DFT results

We ran LDA on AlInO3 in Pm-3m and found that its bulk modulus B is 208 GPa. When LiBiO3 in R-3c is calculated with RPBE, the theoretical lowest direct band-gap energy E_dir is 0.908 eV. Experiment gives LiBiO3 (Pccn) a band gap of 1.63 eV. When hexagonal Ge2Sb2Te5 in P-3m1 (-1% uniaxial strain along [1-100]) is calculated with rev-vdW-DF2, the cell volume per atom is 30.0 Å³/atom. We ran rVV10 on B3N2As in P63/mmc (remark: without LO-TO splitting) and found that its highest Γ-point phonon frequency is 1389 cm^-1. We ran GGA-PBEsol on WTi3Si4 in Pmmm and found that its density of states within about 0.2 eV of the Fermi energy is 0.586 states/eV per atom. When ordered Mg0.2Zn0.8O in R-3m (-1.5% biaxial strain in the (0001) plane, other dimensions held) is calculated with MACE-MPA-0 (machine-learned potential), the strain energy is 6.044 meV/atom and the mean biaxial stress (tension positive) is -6.618 GPa. We ran GGA-PBEsol on TiZrBa2O6 in Pmm2 (at 2 GPa) and found that its a-axis lattice constant is 4.087 Å, its b is 8.081 Å, its unit-cell parameter c is 4.138 Å, its D_calc is 6.193 g/cm3, its ⟨d_NN⟩ is 2.134 Å and its minimum first-shell distance around Ti is 1.829 Å. We ran rSCAN on ordered Si0.5Ge0.25Sn0.25 in R3m (+0.8% uniaxial strain along [1-100]) and found that its cell volume per atom is 24.5 Å³/atom. We ran LDA on ScSb3Se4Te2 in R3m and found that its formation energy is -0.51 eV per atom. When Cd3Hg3S5Se in Cm is calculated with Stillinger-Weber (force field) (remark: without LO-TO splitting), the highest Γ-point phonon frequency is 368 cm^-1. We ran PW91 on Hf2GaLiO6 in Pmm2 (on the lattice of LiInHf2O6) (remark: doubtful) and found that its harmonic mean of the directional hole effective masses is 5.334 m₀. When ordered In0.5Al0.5Sb in P3m1 is calculated with GGA-PBE, the D_calc is 4.818 g/cm3, the ⟨d_NN⟩ is 2.744 Å, the a-axis lattice constant is 4.530 Å, the unit-cell parameter c is 7.472 Å and the mean bond length between the Al site and its 4 nearest neighbours is 2.736 Å. We ran HSE on ScGe2SbTe5 in P3m1 (at 6 GPa) (remark: doubtful: the step to a band edge, which was taken from another method's bands, may not hold here) and found that its theoretical lowest direct band-gap energy E_dir is 0.247 eV. We ran MS2 on CSiO4 in C2 (remark: doubtful) and found that its harmonic mean of the directional hole effective masses is 3.099 m₀. When ZnMgSSe in P3m1 (-2% biaxial strain in the (0001) plane) is calculated with GGA-PBE, the relative change in the (0001) interplanar spacing is 1.377 %. When MgGeN2 in P3m1 is calculated with MACE-MPA-0 (machine-learned potential), the formation energy is -0.45 eV per atom. We ran revPBE on GeSiO4 in Cmmm (remark: doubtful: it includes the strain energy of another functional's geometry) and found that its formation energy is -1.88 eV per atom. We ran GGA-PBE on SnHfSi2O8 in I-4m2 (on the lattice of HfGeSi2O8) and found that its theoretical lowest direct band-gap energy E_dir is 3.257 eV. When GaInNAs in R3m (at 2 GPa) is calculated with GGA-PBE, the cell volume per atom is 19.2 Å³/atom. When rutile TiO2 in P42/mnm (-2% biaxial strain in the (001) plane) is calculated with LDA, the theoretical lowest direct band-gap energy E_dir is 1.801 eV. In experiments on unstrained TiO2 (rutile, P42/mnm), the smallest direct gap is 3.2 eV. When InAuSeTe in P3m1 is calculated with GGA-PBE, the a-axis lattice constant is 4.469 Å, the unit-cell parameter c is 7.335 Å, the D_calc is 6.785 g/cm3, the ⟨d_NN⟩ is 2.677 Å, the minimum first-shell distance around Te is 2.908 Å and the maximum distance from Te to its first-shell neighbors is 3.106 Å. We ran PBE+D3(BJ) on monoclinic InSe in C2/m and found that its cell volume per atom is 25.9 Å³/atom. We ran GGA-PBEsol on a two-dimensional crystal of ReWTe4 and found that its density of states within about 0.2 eV of the Fermi energy is 0.339 states/eV per atom. When Ga6Se7 in P2_1/m (+0.5% biaxial strain in the (001) plane) is calculated with GGA-PBEsol, the a-axis lattice constant is 8.828 Å, the b is 3.844 Å, the unit-cell parameter c is 16.52 Å, the D_calc is 5.842 g/cm3, the ⟨d_NN⟩ is 2.546 Å and the minimum first-shell distance around Se is 2.475 Å.